Calculated properties

formula, space group, system, functional, remark, ionization potential [eV]
ZrTiO4 (zirconium titanium oxide), "Pc, No. 7", "(010) surface plane, thickness t = 14.9 Å", WC, -, 7.06
Bi3SbS3Te3, "Pm, No. 6", "sheet, 1L", PBE+D3, doubtful, 5.50
SnSi2Ge3(100) surface, "I-4m2, No. 119", 4.0-Å-thick slab passivated with hydrogen, hybrid DFT (HSE06), -, 5.09
B2NP(11-20) surface, "R3m, No. 160", thickness t = 7.3 Å, revPBE, -, 5.02